Calculated properties

Q: What does TASK give for C₉H₆CrO₃ (space group P2₁/m) (under 1 GPa)?
A: The calculated direct gap Eg,dir is 3.868 eV.